1. AlN (P63mc) with S on 1.39% of the N sites (6.7×10²⁰ cm⁻³), periodic array of neutral dopants, at the undoped r2SCAN lattice, site symmetry m, no spin-orbit coupling: LAK on r2SCAN geometries (remark: not checked against measurements) projection of the CBM state onto S 0.5 %, CBM exchange splitting ΔE_ex (minority − majority) -0.116 eV